{"compound": "TiGe2", "space_group": "P6222", "system": "neutral Ti vacancy, Ti-rich", "method": "DFT (r2SCAN)", "formation enthalpy [eV]": 3.3}
{"compound": "Cu4S4Ti", "space_group": "I-42m", "system": "neutral missing Cu atom, 4e site (0, 0, 0.26), under Cu-rich conditions", "method": "DFT (r2SCAN)", "formation enthalpy [eV]": 0.7}
{"compound": "Heusler InPd2Zr", "system": "neutral missing Pd atom, Pd-rich", "method": "DFT (r2SCAN)", "formation enthalpy [eV]": 1.4}
{"compound": "N8NbTi7", "space_group": "Fm-3m", "system": "neutral missing Nb atom, Nb-rich", "method": "DFT (r2SCAN)", "formation enthalpy [eV]": 1.4}
{"compound": "RuSc2Y", "space_group": "P4/mmm", "system": "neutral missing Sc atom, Sc-rich", "method": "DFT (r2SCAN)", "remark": "ends as Ru on Sc's site beside a vacancy of Ru", "formation enthalpy [eV]": 2.9}
{"compound": "La3O6Y", "space_group": "Ia-3", "system": "neutral missing La atom, La-rich", "method": "DFT (r2SCAN)", "formation enthalpy [eV]": 12.6}
{"compound": "BaBPO5", "space_group": "P3121", "system": "neutral B vacancy, B-rich", "method": "DFT (r2SCAN)", "formation enthalpy [eV]": 9.2}
{"compound": "niobium trisulphide-HP", "space_group": "P2_1/m", "system": "neutral missing Nb atom, 2e site (0.34, 0.25, 0.04), under Nb-rich conditions", "method": "r2SCAN+rVV10", "formation enthalpy [eV]": 4.9}
{"compound": "Cr3NPd", "space_group": "P-4m2", "system": "neutral missing N atom, N-rich", "method": "DFT (r2SCAN)", "formation enthalpy [eV]": 2.6}
{"compound": "yuanjiangite (AuSn)", "system": "neutral missing Au atom, Au-rich", "method": "DFT (r2SCAN)", "formation enthalpy [eV]": 0.5}
{"compound": "Cu4Ti3", "space_group": "I4/mmm", "system": "neutral missing Ti atom, under Ti-rich growth conditions, 2a site at x = 0, y = 0, z = 0", "method": "DFT (r2SCAN)", "formation enthalpy [eV]": 2.5}
{"compound": "NiRh2S4", "space_group": "Fd-3m", "system": "neutral missing S atom, S-rich", "method": "DFT (r2SCAN)", "formation enthalpy [eV]": 2.4}
{"compound": "bismuth manganese trioxide (BiMnO3)", "space_group": "Pnma", "system": "neutral missing Bi atom, Bi-rich", "method": "r2SCAN+U", "formation enthalpy [eV]": 2.3}
{"compound": "Al5Ga4", "space_group": "Cmmm", "system": "neutral missing Ga atom, Ga-rich", "method": "DFT (r2SCAN)", "formation enthalpy [eV]": 0.4}
{"compound": "cubic perovskite BRh3Sc", "system": "neutral missing B atom, B-rich", "method": "DFT (r2SCAN)", "formation enthalpy [eV]": 1.0}
{"compound": "CaIrSn2", "space_group": "Cmcm", "system": "neutral missing Sn atom, Sn-rich", "method": "DFT (r2SCAN)", "formation enthalpy [eV]": 1.7}
{"compound": "Cr2NiB2", "space_group": "Immm", "system": "neutral Cr vacancy, Cr-rich", "method": "DFT (r2SCAN)", "formation enthalpy [eV]": 3.0}
{"compound": "anatase TiO2", "space_group": "I41/amd", "system": "neutral Ti vacancy, Ti-rich", "method": "DFT (r2SCAN)", "formation enthalpy [eV]": 13.4}
{"compound": "NiPd3Si4", "space_group": "P21/m", "system": "neutral Ni vacancy, Ni-rich", "method": "DFT (r2SCAN)", "formation enthalpy [eV]": 1.9}
{"compound": "Cu2HgS4Sn", "space_group": "I-42m", "system": "neutral missing Hg atom, Hg-rich", "method": "DFT (r2SCAN)", "formation enthalpy [eV]": 1.0}
{"compound": "W3Mo", "space_group": "P4/mmm", "system": "neutral W vacancy, site 2e at 0 0.5 0.5, W-rich", "method": "DFT (r2SCAN)", "formation enthalpy [eV]": 3.5}
{"compound": "CuSb3Ti5", "space_group": "P6_3/mcm", "system": "neutral missing Ti atom, Wyckoff position 6g (0.27, 0, 0.25), Ti-rich limit", "method": "DFT (r2SCAN)", "formation enthalpy [eV]": 1.4}
{"compound": "elemental antimony (Sb)", "space_group": "Im-3m", "system": "neutral lattice vacancy, Sb-rich", "method": "r2SCAN+rVV10", "formation enthalpy [eV]": -0.7, "lab value": "Sb (rhombohedral, R-3m): vacancy formation energy 1.4 eV"}
{"compound": "Rh8ScY3", "space_group": "R3m", "system": "neutral missing Sc atom, Sc-rich", "method": "DFT (r2SCAN)", "formation enthalpy [eV]": 2.6}
{"compound": "C15 Ir2Y", "system": "neutral missing Ir atom, Ir-rich", "method": "DFT (r2SCAN)", "formation enthalpy [eV]": 2.4}
{"compound": "C2CoLa", "space_group": "Cc", "system": "neutral missing C atom, under C-rich growth conditions, 4a site at x = 0.48, y = 0.08, z = 0.92", "method": "DFT (r2SCAN)", "formation enthalpy [eV]": 1.9}
{"compound": "N12P6SZn4", "space_group": "I-43m", "system": "neutral missing N atom, N-rich", "method": "DFT (r2SCAN)", "formation enthalpy [eV]": 4.0}
{"compound": "Y4TiSi2O9F6", "space_group": "Cmcm", "system": "neutral Y vacancy, site 8g at 0.13 0.21 0.25, Y-rich", "method": "DFT (r2SCAN)", "formation enthalpy [eV]": 15.0}
{"compound": "MgNi2Bi4", "space_group": "Cmcm", "system": "neutral Bi vacancy, site 8f at 0 0.44 0.62, Bi-rich", "method": "r2SCAN+rVV10", "formation enthalpy [eV]": 1.4}
{"compound": "indium(III) fluoride (InF3)", "space_group": "R-3c", "system": "neutral missing F atom, F-rich", "method": "DFT (r2SCAN)", "formation enthalpy [eV]": 5.3}
{"compound": "barium diazenide (BaN2)", "space_group": "C2/c", "system": "neutral missing Ba atom, Ba-rich", "method": "DFT (r2SCAN)", "formation enthalpy [eV]": 3.3}
{"compound": "Co16Ge7Zr6", "space_group": "Fm-3m", "system": "neutral missing Zr atom, Zr-rich", "method": "DFT (r2SCAN)", "formation enthalpy [eV]": 4.4}